DFT results

Q: What does r²SCAN + Landauer transport give for Sn at the (10-11)[1-210] symmetric tilt boundary in hexagonal close-packed Ru (substituting for Ru, 2.53 solute atoms per nm²) (remark: this method missed its lab check on pure metals' clean boundaries; may not be converged)?
A: The solute-induced increase in specific grain boundary resistance is 0.32 fΩ m², the ASR (area-specific resistance) is 0.604 fΩ m², the mean electron reflection probability is 49.5 % and the Landauer G/A is 0.8199 ×10¹⁵ S/m².

Task: estimate the LAK + Landauer transport result for Al at the Σ3 (111)[1-10] symmetric tilt grain boundary (coherent twin) in fcc Cu (substituting for Cu, 3.01 solute atoms per nm²) (remark: the same calculation in r2SCAN missed its lab check on pure metals' clean boundaries; the solute hardly binds there; the solute's site lies off the boundary plane; may not be converged).
Answer: solute-induced increase in specific grain boundary resistance 0.0431 fΩ m², ASR (area-specific resistance) 0.0687 fΩ m², mean electron reflection probability 7.12 % and Landauer G/A 1.036 ×10¹⁵ S/m²

Task: estimate the r²SCAN + Landauer transport result for O at the Σ11 (332)[1-10] symmetric tilt grain boundary in bcc Mo (interstitial, 1.07 solute atoms per nm²) (remark: this method missed its lab check on pure metals' clean boundaries; may not be converged).
Answer: solute-induced increase in specific grain boundary resistance 0.015 fΩ m², ASR (area-specific resistance) 0.929 fΩ m², mean electron reflection probability 52.8 % and Landauer G/A 0.5683 ×10¹⁵ S/m²

Task: estimate the LDA + Landauer transport result for NiAl (CsCl structure) Σ3 (112)[1-10] STGB containing Mn substituted for Ni (4.98 solute atoms per nm²) (remark: the same calculation in r2SCAN missed its lab check on pure metals' clean boundaries; what a magnetic solute adds depends strongly on the functional; may not be converged).
Answer: solute-induced increase in specific grain boundary resistance 0.448 fΩ m², ASR (area-specific resistance) 0.721 fΩ m², mean electron reflection probability 43.1 % and Landauer G/A 0.5979 ×10¹⁵ S/m²